r2SCAN predicts that a Zn atom (bonded to 4 O; to 5 O without the defect; 3.22 Å from the defect) at interstitial H (charge -1; as a hydroxyl; nearest metals Zn at 2.6 Å, Zn at 2.6 Å, Zn at 2.6 Å, Ga at 2.7 Å and Zn at 2.7 Å) in amorphous InGaZnO_x (In/Ga/Zn molar ratio 1/3/6) (remark: not checked against measurements; a learned potential made the glass; metals trap two of the electrons, and in HSE06 such forms are almost never as stable as charge +1; includes a lasting rearrangement of the glass; without the cell's charged background, about 0.2 eV higher per unit of positive charge; with the core hole its sign may differ) has an initial-state Zn 1s binding-energy shift (relative to its element's mean in the defect-free film) of 0.06 eV and an initial-state Zn 1s binding-energy shift (relative to the same atom without the defect) of 0.54 eV.
r2SCAN gives a Zn atom (bonded to 3 O; to 4 O without the defect; 2.36 Å from the defect) at an O vacancy (charge 0; the missing O was bonded to 3 Ga and 1 Zn; nearest metals Ga at 1.6 Å, Ga at 1.7 Å, Ga at 2.1 Å, Zn at 2.4 Å and Ga at 3.1 Å) in gallium zinc oxide (amorphous, 1 Ga per 2 Zn) (remark: not checked against measurements; a learned potential made the glass; with the core hole its sign may differ) an initial-state Zn 1s binding-energy shift (relative to its element's mean in the defect-free film) of 1.00 eV and an initial-state Zn 1s binding-energy shift (relative to the same atom without the defect) of 0.45 eV.